First-principles data

- Al6Ga2Ru in P-62m, hexagonal: r2SCAN-L heat of formation -0.18 eV/atom
- AlAuHf in P-6m2, hexagonal: WC D(E) averaged from about 0.2 eV below to about 0.2 eV above E_F 0.516 states/eV per atom, average electron speed at the Fermi level 4.834 10⁵ m/s, relative energy vs. the F-43m polymorph -34.01 meV per atom
- In2AuZr in P4/mmm, tetragonal: GGA-PBEsol D(E) averaged from about 0.2 eV below to about 0.2 eV above E_F 0.407 states/eV per atom, average electron speed at the Fermi level 5.845 10⁵ m/s
- Cu2Pd in I4/mmm, tetragonal: optB88-vdW D(E) averaged from about 0.2 eV below to about 0.2 eV above E_F 0.266 states/eV per atom, average electron speed at the Fermi level 8.739 10⁵ m/s
- ZnSrOTe in P63mc, hexagonal, (10-10)-plane biaxial strain: -1.5%: r²SCAN cell volume per atom 23.0 Å³/atom
- tetragonal BaO2, shear strain of +2.4% between the [001] and [110] directions: GLLB-SC computed minimum direct energy gap 5.434 eV
- MgZn2P2 in P-3m1: r²SCAN frequency of the lowest Γ-point optical mode (negative values denote imaginary frequencies) 98.81 cm-1, mean κ_lat (T = 300 K) 3.495 W/mK, phonon thermal conductivity κ_ph in the plane normal to c at 300 K 3.862 W/mK, κ_ph ∥ c at 300 K 2.760 W/mK, Tr(κ_L)/3 at 300 K with zero isotopic mass variance 3.544 W/mK
- Hf3Ge3N8 in R-3m, +3% biaxial strain in the (11-20) plane, other dimensions held: OFR2 computed minimum direct energy gap 1.467 eV
- Mg2Mn2S3Se in R3m: LDA+U (remark: not the ground state) total magnetic moment per atom 1.25 μB per atom
- tetradymite-type Bi2Te2Se in R-3m, rhombohedral, [1-100] axis strained by +3%, remaining dimensions unchanged: r2SCAN+D3(BJ) computed energy band gap 0.46 eV [observed: Bi2Te2Se (R-3m): band gap = 0.3 eV (n-type)]
- NbTl2FrS4 in I-42m, tetragonal: PET-MAD-S 1.6+D3(BJ) (machine-learned potential) frequency of the lowest Γ-point optical mode (negative values denote imaginary frequencies) -25.12 cm-1
- La2Ni2AsP in Amm2: optB86b-vdW D(E) averaged from about 0.4 eV below to about 0.4 eV above E_F 0.559 states/eV per atom